First-principles data

Nb5Te4 [I4/m], r2SCAN structure / r2SCAN + Boltzmann transport with a constant relaxation time (remark: this method missed its lab check on Hall coefficients for a constant mean free path; the mean Hall coefficient's sign depends on the scattering that is assumed) / ordinary Hall coefficient for B ∥ a and ω_cτ ≪ 1 at 295 K (R_H < 0 for electrons) -2.00 ×10⁻¹⁰ m³/C / low-field ordinary Hall coefficient R_H at 295 K for B ∥ c -4.83 ×10⁻¹⁰ m³/C / ordinary R_H at 295 K (low-field limit, directional average, negative if electron-like) -2.95 ×10⁻¹⁰ m³/C
CH₄/Si(100)-(2×1) with NH₂ and H on opposite ends of each dimer and every NH₂ on the same side of the row, adsorbed as the whole molecule, 0.85 per square nanometre / r2SCAN+rVV10 / net QTAIM charge of the adsorbate -0.01 e / vacuum level shift upon adsorption -0.03 eV
Co(0001) (clean surface), bis(ethylcyclopentadienyl)ruthenium adsorbed on a full inhibitor layer of (dimethylamino)trimethylsilane (bound by SiMe3(NMe2) → SiC5H14N* + ½ H2; 2.0 per nm²), less one molecule per cell,, surface cell area 1.47 nm² / r2SCAN+rVV10 / shortest adsorbate–surface H–Co distance (H of the adsorbate, Co of the surface) 2.53 Å / z-position of the precursor Ru relative to the top heavy atom of the undisturbed layer -0.6 Å / adsorbate net charge from Bader analysis -0.10 e
isolated neutral B–Zn atom pair, lowest state identified, atoms colliding head-on, vs. initial relative kinetic energy / scalar-relativistic r2SCAN (remark: not checked against measurements) / distance of closest approach at 1 eV 1.607 Å / distance of closest approach at 3 eV 1.440 Å / distance of closest approach at 10 eV 1.206 Å / distance of closest approach at 30 eV 0.958 Å / distance of closest approach at 100 eV 0.704 Å / distance of closest approach at 300 eV 0.516 Å
nitrogen incorporated in place of oxygen in a low-density amorphous InGaZnO₄ network (mass density 5.24 g/cm³), original site bonds O–Ga 1.82 Å, O–Zn 1.90 Å, O–In 2.11 Å, E_F = E_CBM, chemical potentials from ½N₂ and ½O₂ / r2SCAN meta-GGA (remark: a learned potential made the glass; not checked against measurements, and a related check on crystals missed; a single hole may be bound too weakly; one site in one model) / energy required to form the defect in charge state 0 4.57 eV
a rearranged form of bare monoclinic HfO2(001), after adsorbing 8.5 HCl per nm², 1.05 nm² cell / HSE06//r2SCAN+rVV10 (remark: a rebuilt layer, which a real surface needn't reach) / VBM of the upper half of the slab vs. vacuum -8.90 eV / E_LUMO − E_vac for the upper half of the slab -3.92 eV
the gas-phase ligand exchange Rh(CH2CHCH2)3 + AlH3 → RhH(CH2CHCH2)2 + AlH2(CH2CHCH2) / ωB97M-V//ωB97X-D3(BJ) / Eckart-barrier tunneling enhancement factor at the highest saddle point at 100 °C 1 / Eckart-barrier tunneling enhancement factor at the highest saddle point at 200 °C 1 / Eckart-barrier tunneling enhancement factor at the highest saddle point at 300 °C 1 / Eckart-barrier tunneling enhancement factor at the highest saddle point at 400 °C 1
the gas-phase protolysis MoO2Br2 + CH3CH(CH3)OH → MoO2(CH3CH(CH3)O)Br + HBr / ωB97X-D3(BJ) / ΔS_rxn at 298 K and 1 bar -27.8 J/(mol K) / zero-point energy difference (products minus reactants) -11.1 kJ/mol
Ta(CH₃O)₄(a) → Ta(CH₃O)₃(a) + CH₃O(a) at the Si-terminated TaSi₂(10-12) surface / rev-vdW-DF2 (remark: this method missed its lab check) / energy barrier for the surface reaction from the adsorbed initial state 0.69 eV
isolated neutral Cr–Zn atom pair, lowest state found, E_int/V_nn, with V_nn the nuclear repulsion energy / scalar-relativistic r2SCAN (remark: not checked against measurements) / Coulomb screening factor for atoms 2 Å apart 0.000196 / Coulomb screening factor for atoms 2.2 Å apart 1.71e-05 / Coulomb screening factor for atoms 2.4 Å apart -7.01e-05
fcc Rh(111)/TiC(001)/fcc Rh(111) junction with 4 atomic layers of rock-salt TiC, layers given from bottom to top, coincidence supercell of 15:10:15 surface cells, strain ≤ 1.4%, close-packed directions rotated by 4° then 4° from one crystal to the next, leads in twin orientation / PBEsol + Landauer transport (remark: the same calculation in r2SCAN missed its lab check on sharp joins of pure metals; an idealized interface) / AR 2.97 fΩ m² / R̄ 86.8 % / ballistic Landauer conductance per unit area 0.2925 ×10¹⁵ S/m²
elementary step Ir(CO)₂* → Ir(CO)* + CO* on IrAl(110) with mixed Al/Ir termination / optB88-vdW//rev-vdW-DF2 (remark: this method puts whole depositions too far uphill) / reaction energy with each species adsorbed separately 0.04 eV
amorphous Si3N4 with 4.3 F and 4.3 NH per nm², (cyclopentadienyl)tris(dimethylamido)hafnium adsorbed, 1.16 nm² cell / rev-vdW-DF2//r2SCAN+rVV10 (remark: not checked against measurements; one patch of a glass that a learned potential made; the adsorbed molecule has a nearly broken bond; the slab has a lower form) / molecular ΔE_ads (negative for binding) -0.91 eV
Ti at the Σ9 (221)[1-10] symmetric tilt grain boundary in fcc Rh, substituting for Rh, 4.62 solute atoms per nm² / r2SCAN + Landauer transport (remark: this method missed its lab check on pure metals' clean boundaries; may not be converged) / increase in resistance-area product over the clean boundary 0.232 fΩ m² / AR 0.636 fΩ m² / R̄ 59.0 % / ballistic Landauer conductance per unit area 0.9266 ×10¹⁵ S/m²
ZrO₂ in the tetragonal P42/nmc structure with Lu replacing 6.25% of the cations, charge-balanced by vacancies on 1.56% of the O sites, epitaxially strained to the (111) plane of the polar phase at -2% biaxial strain, in its own lowest-energy orientation, single Zr₃₀Lu₂O₆₃ SQS / r2SCAN+rVV10 / mean Lu charge state from Bader partitioning, positive for electron loss 2.24 e / mean Zr charge state from Bader partitioning, positive for electron loss 2.69 e / mean O charge state from Bader partitioning, positive for electron loss -1.35 e
Al5Mo [R-3c], stoichiometric crystal / r2SCAN + transition-state theory with r2SCAN vibrations (remark: this method missed its lab check on diffusion in compounds; a lower path may exist) / E_a(D_f.u., ∥ c, 300 °C) for net transport of whole formula units, non-tracer 5.48 eV / base-10 logarithm of the formula-unit diffusion coefficient for net, non-tracer transport parallel to c, in cm²/s, at 100 °C -71.3 / base-10 logarithm of the formula-unit diffusion coefficient for net, non-tracer transport parallel to c, in cm²/s, at 300 °C -45.5 / base-10 logarithm of the formula-unit diffusion coefficient for net, non-tracer transport parallel to c, in cm²/s, at 400 °C -38.4 / frequency factor D_0 for net mass transport of complete formula units along [001], not tracer diffusion 500 cm²/s / c-axis activation volume for net diffusive transport of whole formula units (not tracer diffusion) 0.44 atomic volumes
bare C54-TiSi2(001), surface Si atom (bonded to 2 Si and 3 Ti, and to 2 Si of the adsorbate; 0.1 Å below the adsorbate-free surface's top heavy atom) beside reacted Si2Cl6 (split into Cl2Si2 (on Si and Ti), 3 × Cl (on Ti) and Cl (on Si and Ti)), coverage 0.64 per nm² / r2SCAN+rVV10 (remark: the thin slab distorts; the surface is metastable, as it has a lower form; other products may be lower) / length of the shortest silicon–silicon bond 2.40 Å / largest bond length d(Si–Si) 2.45 Å / shortest Si–Ti bond 2.55 Å / maximum Si–Ti bond length 2.61 Å / shortest bond length Si-Si (to the adsorbate) 2.40 Å / longest bond length Si-Si (to the adsorbate) 2.50 Å
C (carbon) [Fd-3m, no. 227], O interstitial, uncharged / r2SCAN + T-matrix and Boltzmann transport (remark: this method missed its lab check; rough, as an atom is too loosely held to be harmonic) / n_defect for a 10% reduction in κ_L at 300 K 3.8e+18 per cm³ / n_defect for a 50% reduction in κ_L at 300 K 5.6e+19 per cm³
gaseous AlMe2(iPr), name: isopropyldimethylaluminium / B2GP-PLYP-D3(BJ)//ωB97X-D3(BJ) (remark: not checked against measurements; the ion is at best metastable) / AEA 0.01 eV / E(neutral) − E(anion) at the anion's equilibrium geometry 0.71 eV
aqueous cleavage of the Si-O bond of Si(OH)2-O in the ring Si(OH)2O(SiH2O)2 (a cluster model of strained SiO2) by water, pure water, 3 explicit water molecules added, via the associative pathway / PBE0-D3(BJ)/SMD//B3LYP-D4 (remark: this method missed its lab check) / free energy of the pre-reaction complex with respect to the isolated reactants at 25 °C 9.6 kJ/mol / ΔG of TS1 for Si-O bond formation at 25 °C with respect to the separate reactants 50.4 kJ/mol / ΔG of the first intermediate (adduct) vs. separated reactants at 25 °C 46.1 kJ/mol / ΔG(IM2) relative to isolated reactants (adduct, T = 25 °C) 76.6 kJ/mol / relative Gibbs energy of the post-reaction complex (25 °C, separated reactants as zero) 3.2 kJ/mol
carbon replacing one aluminum atom in the outermost layer of the (110) surface of RuAl terminated by aluminum and ruthenium, structural relaxation displaces carbon from the site / rev-vdW-DF2 (remark: this method missed its lab check on pure metals) / substitution energy E_subst with CH₄ gas minus 2 H₂ as the C source and solid Al as the Al sink 3.65 eV / segregation energy relative to the equivalent site 4.2 Å below the surface (negative if this site is favored) -1.09 eV
CoSi [P213], F trapped at a vacancy of Co, F next to 1 Si, including the vacancy's formation, F taken from F2 gas, removed Co referred to the pure element / PBEsol on rescaled r2SCAN geometries (remark: not checked against measurements) / solution energy without ZPE correction 1.51 eV / heat of solution with the ZPE correction calculated in r2SCAN 1.53 eV
freestanding (010)-oriented ZrO₂ thin film 3 cation layers thick, cut from the ferroelectric orthorhombic Pca2_1 phase, bulk polarization along c, pristine surfaces / HSE06 on r2SCAN+rVV10 geometries (remark: not checked against measurements) / parent bulk phase energy with the monoclinic (P21/c) bulk set to zero 62.7 meV per cation
gas-phase reaction AuCl(C2Me2) → AuCl + butyne, C2Me2: 2-butyne, butyne: 2-butyne / r2SCAN-D4//PBE0-D3(BJ) (remark: this method missed its lab check) / reaction enthalpy for bond cleavage at 298 K 220.5 kJ/mol
wurtzite GaN [P63mc], Li on Ga's site next to a vacancy of N, net spin 1 μB at charge 0 and 0 μB at charge -1, in a metastable form at charge -1 / HISS (remark: one charge is never the lowest (negative U)) / ΔQ (0/-1) 3.82 amu^½ Å / maximum atomic displacement between charge states 0 and -1 0.28 Å
silanol-terminated SiO₂ (α-cristobalite, (101) face) with 4.9 single ≡Si–OH sites per nm², Cl atom (in Cl2HfO; bonded to Hf; accepting an H bond from O; one of 2 alike) of the adsorbed product of the step O-HfCl3* + O → O-HfOCl2* + Cl (earlier: HfCl4 binds at O-H and loses Cl as HCl), θ = 0.61 nm⁻² / r2SCAN on r2SCAN+rVV10 geometries (remark: the product may have lower forms) / initial-state Bader charge of Cl (no core hole) -0.65 e / q_Bader(Cl) with the core hole (hole charge included) 0.09 e / adsorbate Bader electron gain in the core-hole state (overstates charge transfer) 0.17 / max–min spread in initial-state Cl 2p3/2 chemical shifts among like atoms 0.15 eV
BaIrIn₄ [Pmma, no. 51], r2SCAN-relaxed structure, b < c < a / DFT (PBEsol) / ρλ along the a axis at constant λ 28.6 ×10⁻¹⁶ Ω m² / resistivity–mean free path product for transport along b, constant-λ approximation 20.8 ×10⁻¹⁶ Ω m² / (ρ₀λ)_c, constant mean free path 39.6 ×10⁻¹⁶ Ω m² / ρλ product (constant mean free path, from the direction-averaged conductivity) 27.7 ×10⁻¹⁶ Ω m²
transition state of the gas-phase ligand exchange NbH3Cp2 + Al(CH3)3 → NbH2(CH3)Cp2 + AlH(CH3)2, on the singlet surface / ωB97X-D3(BJ) / imag. freq. (abs. value) 326 1/cm / bond length d_Nb–Al of the additional bond between the two reacting species 3.25 Å / Mayer bond order for the additional inter-reactant Nb-Al bond 0.20 / Hirshfeld charge of the first reactant fragment 0.39 e
lone Mo adatom on the Au-alloyed Ru(0001) surface, with Au in 25% of top-layer sites / transition-state theory on r2SCAN+rVV10 (remark: not checked against measurements; the slab's magnetism may be an artefact; the added element's arrangement is assumed; the prefactor is assumed, and may be tenfold off) / Γ_ex per path for adatom exchange with a surface atom at 25 °C 2.1e-24 s⁻¹ / Γ_ex per path for adatom exchange with a surface atom at 100 °C 4.4e-17 s⁻¹ / Γ_ex per path for adatom exchange with a surface atom at 250 °C 9.5e-09 s⁻¹ / Γ_ex per path for adatom exchange with a surface atom at 400 °C 0.00040 s⁻¹
TiN (titanium nitride) [Fm-3m, no. 225], close-packed B-type step (triangular microfacet) on the N-terminated (111) surface, (331) vicinal, 6.0 Å terraces, step height 1 layer, no reconstruction, 2nd-lowest-energy edge termination (PBEsol, midpoint μ), min. CN = 2 at N, N excess 0.33 atoms/period vs bulk + terraces / r2SCAN+rVV10 on rescaled PBEsol geometries (remark: this method missed its lab check; a single point with large forces left, so relaxing it would change the energy; run without spin, though a magnetic state lies lower; may include a rearrangement that the flat terrace's cell can't make; the unreconstructed terrace may be unstable against steps) / formation energy per step period at the center of the chemical potential range bounded by the pure elements 2225 meV / E_step per unit length (μ midway between the pure-element limits) 743.0 meV/Å / step formation energy per period in the Ti-rich limit (μ_Ti of pure Ti) 2907 meV / step formation energy per period in the N-rich limit (μ_N of pure N) 1543 meV
vacant N site at the (21-30)-oriented 180° domain wall in w-AlN, IDB* wall with kinks 2½ cells apart that move as it steps, under -2% biaxial strain transverse to the polar axis, one defect of charge +1 per 81 Å² of wall / r2SCAN+rVV10 (remark: not checked against measurements; uncorrected for its images' field, which can attract the wall) / ΔE‡ of the domain-wall step through the defect, easier direction 0.758 eV / E_a for the wall step through the defect, harder direction 0.763 eV / E_a for domain-wall motion past the defect (overall, easy direction) 1.547 eV / largest overall uphill energy for the domain wall to get past the defect, harder of the two directions 1.576 eV
transition state in the aqueous cleavage of the Hf-O bond of HfF3-OSi(OH)3 (a cluster model of a silicate of Hf) by acid hydrolysis with H3O⁺, 3 further explicit waters, etchant at 1 mol/L, hydrolysis; at this point: Hf-O breaks / B3LYP-D4/C-PCM / length of the Hf–O bond to the leaving group 2.864 Å / unsigned wavenumber of the imaginary mode 117 1/cm